At the ωB97M-V/C-PCM//B3LYP-D4 level, Si–N bond cleavage in SiF3-NHSiH3 (a silicon nitride cluster model) by HF2⁻ with NH4⁺ in aqueous solution (with 3 extra water molecules treated explicitly, 1 mol L⁻¹ preassembled etchant, via an associative pathway) (remark: this method missed its lab check; ωB97M-V's Si-N barriers are far below those from measured etch rates) shows a common logarithm of the transition-state theory (TST) rate per bond per second with 1 molar pre-associated etchant at 25 °C of 6.2.